DFT results

r²SCAN on HSE06 geometries run on aluminum nitride AlN, Ta_Al, charge 0, spin 1, about C3v symmetry, nucleus: Al with 4 N at 1.86 to 1.90 Å, 3.19 Å from the atom with the most spin, mean of 6 alike finished: ²⁷Al nuclear quadrupole coupling constant (NQCC) = -1.84 MHz, Voronoi spin population of the atom = 0.014 electrons
r²SCAN on HSE06 geometries run on α-Al2O3 (R-3c), La on Al's site next to La on Al's site, charge -1, spin 1/2, about C1 symmetry, nucleus: Al with 6 O at 1.81 to 1.99 Å, 3.86 Å from the atom with the most spin finished: ²⁷Al nuclear quadrupole coupling constant (NQCC) = -5.20 MHz, Voronoi spin population of the atom = 0.009 electrons